Computed values

* tetragonal Fe₃Co₂ (I4/mmm): MEAM (force field) volume per atom 11.5 A^3/atom
* hexagonal NbMo₃S₂Se₆ (P6̄m2): GFN1-xTB (tight binding) (remark: doubtful: it relaxed to a cell whose proportions differ from the given one's by over 8%) density of states N(E) averaged over approximately E_F ± 0.4 eV 0.304 states/eV per atom
* tetragonal Ag₅F₄I (I4/m), ε_biax = +0.75% in the (001) plane: HSE06 a-axis lattice constant 8.158 Å, c-axis lattice parameter 5.454 Å, ρ_calc 6.791 g/cc, mean nearest-neighbour distance 2.371 Å, shortest I nearest-neighbour distance 2.727 Å, longest I bond length in the first coordination shell 2.836 Å
* orthorhombic Cs₂PbF₂Br₂Cl₂ (Fmmm): LC-ωPBE calculated band-gap energy 7.77 eV